Computed values

We ran r2SCAN on LiC(100) (Immm) (slab thickness = 7.3 Å) and found that its ⟨d_NN⟩ is 1.708 angstrom, its film thickness (nucleus to nucleus) is 5.288 angstrom and its shortest interatomic distance is 1.250 angstrom.
We ran PBE on Fe6PtPd (P4/mmm) and found that its DOS within ~0.4 eV of E_F is 1.093 states/eV per atom, its spin polarization around the Fermi energy is -58.70 % and its maximum atom-resolved spin moment is 2.745 μB.